compound & space group & system & method & result & observed \\
\hline
C$_{10}$H$_4$F$_3$NO$_2$S & P2$_1$/c, monoclinic & at 8 GPa & TASK & calculated minimum direct energy gap 3.164 eV & - \\
C$_4$Cl$_6$Ge$_2$O$_4$Ru & P2$_1$/c, monoclinic & at 4 GPa & HSEsol & calculated minimum direct energy gap 4.330 eV & - \\
K$_2$TeI$_6$ & R-3, rhombohedral & - & HSE06+D3 & calculated minimum direct energy gap 2.493 eV; Voigt–Reuss–Hill shear modulus 3.52 GPa; modulus of elasticity (Hill average) 9.38 GPa; elastic stiffness constant C$_{11}$ 15.47 GPa; elastic stiffness constant C$_{12}$ 7.65 GPa; elastic stiffness constant C$_{13}$ 6.67 GPa & - \\
Rb$_2$O & I4$_1$/amd, tetragonal & - & HSE06 & calculated minimum direct energy gap 0.764 eV & - \\
Sr$_3$In$_2$O$_6$ & I4/mmm, tetragonal & - & AM05 & calculated minimum direct energy gap 1.750 eV & - \\
CaInAlF$_6$ & P312, trigonal & - & HSE06 & calculated minimum direct energy gap 5.235 eV & - \\
Na$_2$ZnSnSe$_4$ & I-42m, tetragonal & at 4 GPa & PBEsol & calculated minimum direct energy gap 1.469 eV & - \\
Ca3Sc2O6 & I4/mmm & - & HSE06 & calculated minimum direct energy gap 4.412 eV; harmonic mean of the directional hole effective masses 1.183 m_0 & - \\
ordered Ag$_2$ZnSn$_{0.5}$Si$_{0.5}$O$_4$ & P1, triclinic & ε$_{biax}$ = -0.8% in the (100) plane & HSE06 & calculated minimum direct energy gap 1.689 eV; strain energy 0.674 meV/atom; mean in-plane stress σ$_∥$ (positive = tensile) -0.935 GPa & - \\
PdTeO$_3$ & P2$_1$/m, monoclinic & - & LDA & calculated minimum direct energy gap 0.712 eV & - \\
Cu$_2$SiSe$_3$ & Cc, monoclinic & - & M05 & calculated minimum direct energy gap 2.238 eV & - \\
Pb$_7$Se$_3$Te$_4$ & R-3m, rhombohedral & R-3m site ordering, fraction of unlike pairs = 29% & MS2 & calculated minimum direct energy gap 0.663 eV & - \\
Ba$_2$Ag$_2$Te$_2$Se & C2/m, monoclinic & - & sX-LDA & calculated minimum direct energy gap 1.700 eV & - \\
Y$_3$AlO$_6$ & R3, rhombohedral & at 6 GPa & HSE06@PBE & calculated minimum direct energy gap 6.518 eV & - \\
Cd2Zn3Se3Te2 & R3m & on the lattice of Hg2Zn3Se3Te2 & GW (G0W0 from r²SCAN) & calculated minimum direct energy gap 0.980 eV & - \\
SnTe & Pnma, orthorhombic & uniaxial strain ∥ [010]: +0.5% & HSE06 & calculated minimum direct energy gap 0.945 eV & unstrained SnTe (rock-salt, Fm-3m): band gap = 0.3 eV (0 K, direct) \\